DFT results

Task: estimate the AM05 result for the (110) surface of BaZn2 (Imma) (10.5 Å film).
Answer: density of states within about 0.2 eV of the Fermi energy 0.617 states/eV per atom

Task: estimate the LDA result for a (110) slab of InZnZr2 (P4/mmm) (8.6 Å film) (remark: doubtful: it includes the strain energy of another functional's geometry).
Answer: surface formation energy 1.8 J/m²

Q: What does HISS give for a (311) slab of fcc Ag (4.9 Å film)?
A: The density of states within about 0.2 eV of the Fermi energy is 0.263 states/eV per atom.

Task: estimate the optB88-vdW result for Ge substituting for Ta in 1T-TaS2 (P-3m1) (1 in 9).
Answer: density of states within about 0.4 eV of the Fermi energy 0.400 states/eV per atom

Q: What does HSE06 give for a (110) slab of Heusler GaNi2Ta (6.3 Å film)?
A: The density of states within about 0.2 eV of the Fermi energy is 0.516 states/eV per atom.

Q: What does HSE06 give for a neutral missing F atom (V_{F}) in NiO2F (C222_1) (32-atom cell, from the pure elements) (remark: doubtful: it includes the strain energy of another functional's geometry)?
A: The formation energy E_f is -6.5 eV.

Task: estimate the r²SCAN result for Ni4Zr3Si2 (P-62m).
Answer: enthalpy of formation -0.7 eV/atom

Task: estimate the r²SCAN result for Hg substituting for In (site 4 of 4) in Ca2LaIn9 (P4/mmm) (1 in 18).
Answer: substitution energy E_sub 0.1 eV

Task: estimate the r²SCAN result for BaLaAu4 (I-4m2).
Answer: cell parameter a 4.264 angstrom and cell length c 17.79 angstrom

Q: What does PBEsol+DMFT give for a (0001) slab of Fe3As (P6_3/mmc) (8.4 Å film)?
A: The largest screened d-shell local moment in the paramagnetic phase is 2.338 Bohr magnetons and the largest unscreened (instantaneous) d-shell local moment is 2.633 Bohr magnetons.

Task: estimate the AM05 result for a (11-20) slab of ordered Mg0.2Cd0.2Zn0.6Te (R3m) (6.6 Å film).
Answer: ionization potential (IP) 5.3 eV

Task: estimate the r2SCAN+SOC result for a neutral C interstitial defect (C_{i}) in PdRhV6 (Pm-3) (32-atom cell).
Answer: density of states within about 0.4 eV of the Fermi energy 1.041 states/eV per atom

Q: What does r2SCAN+D3(BJ) give for a (10-10) slab of AlIrTh (P-62m) (18.5 Å film)?
A: The density of states within about 0.2 eV of the Fermi energy is 0.635 states/eV per atom.

Task: estimate the HSE06 result for a (110) slab of Hf6N5 (C2/m) (4.6 Å film).
Answer: density of states within about 0.2 eV of the Fermi energy 0.391 states/eV per atom

Q: What does MS-B86bl give for a neutral Zn vacancy in Ca2RhZn3 (R-3m) (24-atom cell, from the pure elements) (remark: doubtful: it includes the strain energy of another functional's geometry)?
A: The formation energy E_f is 1.2 eV.

Q: What does LDA give for Zn6Ti (R-3m)?
A: The density of states within about 0.4 eV of the Fermi energy is 0.443 states/eV per atom.

Task: estimate the r²SCAN result for a neutral Pd-on-S antisite in PdPS (P213) (24-atom cell, from the pure elements).
Answer: formation energy E_f 1.4 eV

Task: estimate the r2SCAN+D3(BJ) result for a neutral Lu-on-Y antisite defect (Lu_{Y}) (site 2 of 3) in LuY3La2O9 (P3m1) (45-atom cell, from the pure elements) (remark: doubtful: it includes the strain energy of another functional's geometry).
Answer: formation energy E_f 0.2 eV

Task: estimate the LDA result for a (100) slab of AlGa2Ta (I4/mmm) (15.2 Å film).
Answer: calculated energy gap 0.0 eV

Q: What does r2SCAN+D3(BJ) give for a 2D form of SnW4S10 (Cm) (1 layer)?
A: The enthalpy of formation is -0.7 eV/atom.

Task: estimate the PBEsol result for a (110) slab of Mo3Ti4 (C2/m) (8.0 Å film).
Answer: density of states within about 0.2 eV of the Fermi energy 1.243 states/eV per atom

Task: estimate the r²SCAN result for the (100) surface of LaRuGe3 (I4mm) (6.6 Å film).
Answer: work function Φ 4.0 eV

Task: estimate the r²SCAN result for AuCu3 (P63/mmc).
Answer: density of states within about 0.4 eV of the Fermi energy 0.313 states/eV per atom

Q: What does LDA give for Cd incorporated on the Ga sublattice (Cd_{Ga}) in GaCo2Zr5 (I4/mcm) (1 in 4) (remark: doubtful: it includes the strain energy of another functional's geometry)?
A: The substitution energy E_sub is 1.3 eV.